{"compound": "conversion of surface-bound cyclo[CCCH₂CHCCHCHCH] to cyclo[CCCHCHCCHCHCH] by O adatoms, with OH* as co-product, on Rh(100)", "method": "rev-vdW-DF2", "remark": "not checked against measurements", "ΔrE for separately adsorbed species [eV]": 0.06}
{"compound": "elementary step Ir(cyclo[CCHCHCHCH])(CH₂CHCHCH₂)(ads) → Ir(CH₂CHCHCH₂)(ads) + cyclo[CCHCHCHCH](ads) on the Ir(100) surface", "method": "optB88-vdW//rev-vdW-DF2", "remark": "this method puts whole depositions too far uphill; an adsorbate's ring lies on the surface, and has nearly left its metal", "ΔrE for separately adsorbed species [eV]": 0.34}
{"compound": "elementary step H₂O* ⟶ OH* + H* on a Ru(10-15) surface precovered with 2,4-dimethylpentadienyl (C7H11) at 1.2 nm⁻²", "system": "1.69 nm² cell, dmpd: 2,4-dimethylpentadienyl", "method": "optB88-vdW//rev-vdW-DF2", "remark": "not checked against measurements", "ΔrE for separately adsorbed species [eV]": -0.80}
{"compound": "CNH* dissociating to CN* + H* on Al/Cu-terminated θ-CuAl₂(101)", "method": "rev-vdW-DF2", "remark": "not checked against measurements", "ΔrE for separately adsorbed species [eV]": -0.01}
{"compound": "cyclo[CCHCHCHCH]* → cyclo[CCCHCHCH]* + H* on Hf/N-terminated HfN(100)", "method": "optB88-vdW//rev-vdW-DF2", "remark": "not checked against measurements", "ΔrE for separately adsorbed species [eV]": 0.59}
{"compound": "the reaction N2H4* → 2 NH2* on Mo(110) precovered with 5.3 Cl per nm²", "system": "1.12 nm² cell", "method": "r2SCAN+rVV10//rev-vdW-DF2", "remark": "not checked against measurements", "ΔrE for separately adsorbed species [eV]": -2.42}
{"compound": "the reaction AlH(dmap)* → Al(dmap)* + H* on Al-terminated Ni2Al3(10-11)", "system": "dmap: 1-dimethylamino-2-propoxide", "method": "rev-vdW-DF2", "remark": "this method puts whole depositions too far uphill", "ΔrE for separately adsorbed species [eV]": 0.02}
{"compound": "Al(C₂H₅)(CH₃O)* splitting into Al(CH₃O)* and C₂H₅* on the (110) facet of D0₂₃-ZrAl₃, Al-terminated", "method": "optB88-vdW//rev-vdW-DF2", "remark": "this method puts whole depositions too far uphill", "ΔrE for separately adsorbed species [eV]": 0.73}